First-principles data

Compound & Symmetry & System & Functional & Remark & Result \\
\hline
VFe2Pt3 & - & (110) film, about 8 Å thick ({110} on the underlying tetragonal axes), with Mn for the outermost Fe & r²SCAN & doubtful & electronic DOS in a window of about ±0.2 eV centered on the Fermi energy 0.748 states/eV per atom; spin polarisation near the Fermi level -25.14 %; highest spin magnetic moment among all atomic sites 4.320 μ_B \\
SnSi11 & C222 & neutral Si vacancy (site 4 of 5), 24-atom cell, Sn-rich & r²SCAN & - & ΔE_f 3.60 eV \\
Sr2Ni2Sn2N & C2/m & (010) surface, 6.2 Å film & GGA-PBEsol & - & specific surface energy 1.09 J/m2 \\
PdS4Sn & C2/m, monoclinic & neutral S self-interstitial (S(i)), 36 atoms/cell & r2SCAN+rVV10 & - & calculated largest E_g near the Fermi energy 0.369 eV; calculated gap between the highest occupied and lowest unoccupied levels 0.369 eV \\